Calculated properties

Calculations on LaY$_2$RhPd$_2$Sn$_3$(010) surface in Amm2, #38 (19.4 Å film) with DFT-r2SCAN yield a surface energy of 1.3 J/m². Calculations on NiAg$_3$Cu$_2$Al$_8$ in Pm, #6 with mBEEF yield a density of states within about 0.4 eV of the Fermi level of 0.328 states/eV per atom. Calculations on HfTi$_2$CrC$_4$(010) surface in C2/m, #12 (6.1 Å film) with DFT-r2SCAN yield a mean distance to the nearest neighbour of 1.994 Å, a distance between the film's outermost nuclei of 4.762 Å and a shortest distance between two atoms of 1.844 Å. With DFT-PBEsol, we obtain for In$_3$PSb$_2$ in P$\bar{3}$m1, #164 a density of states within about 0.4 eV of the Fermi level of 0.471 states/eV per atom.